DFT results

* second intermediate in the aqueous cleavage of the Si-O bond of Si(OH)3-OH by water (helped by H2PO4⁻), 3 further explicit waters, etchant at 1 mol/L, associative path; at this point: adduct: ωB97M-V/SMD//B3LYP-D4 Si(central)–O(leaving) Wiberg index 0.39, q$_{IAO}$(central Si) 1.89 e, net atomic charge of the leaving O from IAO population analysis -0.72 e